compound	symmetry	case	method	remark	result
hexagonal Ti6SnSb2	P-62m	-	GGA-PBEsol	-	elastic constant C33 145.0 GPa; elastic constant C44 52.53 GPa; Poisson's ratio (Hill average) 0.355; longitudinal speed of sound in a polycrystal 5.186 km/s; transverse speed of sound in a polycrystal 2.456 km/s; elastic Debye temperature 311.2 K
monoclinic Ba2Pd6AlB	C2/m	Al_{Pd}⁰ center, 30-atom cell	GGA-PBEsol	-	largest shift of a host atom 0.652 Å
Bi3AsS6	Cmc21	Te substituting for S (next to 1 As and 3 Bi), 1 in 24	BEEF-vdW	doubtful: it includes the strain energy of another functional's geometry	substitution energy 0.3 eV
cubic Ba2ScSnO6	Fm-3m	Sn_{i}⁰ center, 30-atom cell, from the pure elements	GGA-PBEsol	-	formation energy 0.8 eV
Zr2CuS4	I41/amd	Au substituting for Cu, 1 in 4	r²SCAN	-	density of states within about 0.4 eV of the Fermi level 0.375 states/eV per atom
tetragonal MoCoPt14	P4/mmm	V_{Pt}⁰ center (site 5 of 5), 32-atom cell	optPBE-vdW	-	density of states within about 0.4 eV of the Fermi level 1.196 states/eV per atom; spin polarisation near the Fermi level -10.02 %; net spin moment of the cell 6.114 μB; largest spin moment on one atom 2.046 μB
tetragonal TlKCl₂	P4/mmm	rubidium-on-potassium substitution, 1 in 8	HSE	doubtful: it includes the strain energy of another functional's geometry	substitution energy 0.0 eV
monoclinic PtCu5	Cm	V_{Cu}⁰ center (site 3 of 5), 36-atom cell	r²SCAN+SOC	-	density of states within about 0.4 eV of the Fermi level 0.382 states/eV per atom